RbMnCrF6 (P312) by HSE06 => computed energy band gap 5.0 eV
Rb3Bi2As (C2/c) by r²SCAN+rVV10 => mean atomic volume 41 Å³/atom
Gd3Fe4AmO12 (Pm) by r²SCAN+U shifted to the HSE06 gap => long-wavelength refractive index 2.13, high-frequency relative permittivity 4.53, refractive index n (λ = 589 nm) 2.18, static electronic birefringence 0.029, birefringence Δn at 589 nm 0.035, Abbe number V_d 29
LiPaVS4 (Imma) by r2SCAN => maximum integrated spin magnetization within an atomic sphere 2.17 μ_B, average spin splitting within 1 eV below the valence band maximum 0.043 eV, mean spin splitting ⟨ΔE_s⟩ of the empty bands (lowest 1 eV) 0.023 eV, energy of the lowest competing magnetic order relative to the lowest altermagnetic order 2.1 meV per magnetic atom